transition-state theory on r2SCAN+rVV10 gives the reaction C3H9OSi* + H2 → C3H10OSi + H* at a full inhibitor layer of hexamethyldisilazane (bound by SiMe3(NHSiMe3) + H* → SiC3H9* + SiC3H11N; 2.7 per nm²) on amorphous Al2O3 surface with an OH density of 7.2 nm⁻² (1.11 nm² slab cell, gas phase at 10 Pa) (remark: this method missed its lab check on layers' densities and losses; one patch of a glass that a learned potential made; the slab has a lower form) an Arrhenius activation energy of the reaction from the adsorbed state at 250 °C of 1.62 eV, a log10 of the attempt frequency for reaction from the adsorbed state in s⁻¹ at 250 °C of 10.5, a log k (base 10, k in s⁻¹) for the surface reaction from the adsorbed state at 250 °C of -5.2, a log kb (base 10, backward reaction, s⁻¹) at 250 °C of 8.1, an Arrhenius activation energy for product desorption into the gas phase at 250 °C of 1.15 eV and a log10 of the prefactor of desorption of the gaseous product in s⁻¹ at 250 °C of 18.4.
transition-state theory on r2SCAN+rVV10 gives the reaction HfCp(NMe2)3 → C11H22HfN3* + H* (by C-H scission; HfCp(NMe2)3 = (cyclopentadienyl)tris(dimethylamido)hafnium) at a full inhibitor layer of CF3COOH (bound by CF3COOH → C2O2F3* + ½ H2; 6.1 per nm²), less one molecule per cell, on clean (111) surface of copper (1.48 nm² slab cell, gas phase at 10 Pa) (remark: not checked against measurements; an unconfirmed saddle; the adsorbed precursor is ionized, so this holds only at about one per cell; the inhibitors move aside, over an unknown barrier; with estimated vibrations) an Arrhenius activation energy of the reaction from the adsorbed state at 250 °C of 0.70 eV, a log10 of the attempt frequency for reaction from the adsorbed state in s⁻¹ at 250 °C of 12.7 and a log k (base 10, k in s⁻¹) for the surface reaction from the adsorbed state at 250 °C of 6.0.